First-principles data

Q: What does vdW-DF-C09 give for Ir3Si (I4/mcm) (-3% biaxial strain in the (110) plane) (remark: doubtful: the average over energy may be far from the value at the Fermi level itself, and can even change the other way)?
A: The density of states within about 0.2 eV of the Fermi energy is 0.631 states/eV per atom.